First-principles data

compound  symmetry  case  functional  remark  result
orthorhombic W-Nb compound WNb3  Pmmm, no. 47  tantalum dopant on a niobium site (site 1 of 3), 4.17% Ta doping, in-plane biaxial strain of -0.8%, (100) orientation (pseudocubic {110})  PBEsol  -  lattice parameter a 3.211 Å; unit-cell edge length b 4.538 Å; unit-cell parameter c 4.624 Å; doped-site bond distance d_avg, averaged over the 8 nearest neighbours 2.803 Å; atomic volume change ΔΩ/Ω0 -0.052 %
SrCuNiAs2  I-4m2  (100) surface, 4.1 Å film  LDA  doubtful: it includes the strain energy of another functional's geometry  surface formation energy 0.98 J m-2